Simulation summary

| formula | symmetry | system | functional | remark | result |
|---|---|---|---|---|---|
| quartz (silicon(IV) oxide) | P3221 | nitrogen–lithium complex (N_O–Li_i), net charge 0 e | DFT (r2SCAN) | such values missed their lab check | O 1s binding energy shift relative to defect-free bulk in the initial-state approximation (single atom 3.6 Å from the defect centre) -0.46 eV; O 1s binding energy shift relative to defect-free bulk in the initial-state approximation (single atom 3.8 Å from the defect centre) 0.17 eV |
| sapphire (aluminum(III) oxide) | - | lead atom occupying an aluminum lattice site, net charge +1 e | DFT (r2SCAN) | such values missed their lab check | mean initial-state O 1s binding energy shift of 3 atoms at 2.0 Å from the defect centre, relative to the pristine crystal 1.31 eV; mean initial-state O 1s binding energy shift of 3 atoms at 2.2 Å from the defect centre, relative to the pristine crystal 0.81 eV; mean initial-state O 1s binding energy shift of 3 atoms at 3.2 Å from the defect centre, relative to the pristine crystal 0.49 eV |
| baddeleyite-type hafnium(IV) oxide | - | arsenic atom occupying an oxygen lattice site, charge state -1, at the O site coordinated by 3 Hf at 2.04–2.14 Å | DFT (r2SCAN) | such values missed their lab check | O 1s binding energy shift relative to defect-free bulk in the initial-state approximation (single atom 2.7 Å from the defect centre) -0.49 eV; O 1s binding energy shift from the defect-free crystal in the initial-state approximation, for one atom 2.8 Å from the defect centre (lower value of 2 site types at this distance) -0.43 eV; O 1s BE(defective) − BE(pristine), initial state only, 2-atom mean for the higher-valued of 2 kinds of site at 2.8 Å from the defect centre -0.31 eV; mean initial-state O 1s binding energy shift of 2 atoms at 2.9 Å from the defect centre, relative to the pristine crystal -0.36 eV; O 1s binding energy shift relative to defect-free bulk in the initial-state approximation (single atom 3.0 Å from the defect centre) -0.14 eV; O 1s binding energy shift relative to defect-free bulk in the initial-state approximation (single atom 3.1 Å from the defect centre) -0.20 eV |
| monoclinic zirconium(IV) oxide | P21/c | iridium atom occupying a zirconium lattice site, net charge -1 e | DFT (r2SCAN) | such values missed their lab check | O 1s binding energy shift from the defect-free crystal in the initial-state approximation, for one atom 2.0 Å from the defect centre (lower value of 2 site types at this distance) 0.18 eV; initial-state O 1s core-level shift (CLS, binding-energy scale) from pristine bulk for one atom in the shell 2.0 Å from the defect center, higher in value of the shell's 2 site classes 0.34 eV; O 1s binding energy shift from the defect-free crystal in the initial-state approximation, for one atom 2.1 Å from the defect centre (lower value of 2 site types at this distance) -0.06 eV; initial-state O 1s core-level shift (CLS, binding-energy scale) from pristine bulk for one atom in the shell 2.1 Å from the defect center, higher in value of the shell's 2 site classes 0.19 eV; O 1s binding energy shift from the defect-free crystal in the initial-state approximation, for one atom 2.2 Å from the defect centre (lower value of 2 site types at this distance) -0.21 eV; initial-state O 1s core-level shift (CLS, binding-energy scale) from pristine bulk for one atom in the shell 2.2 Å from the defect center, higher in value of the shell's 2 site classes -0.11 eV |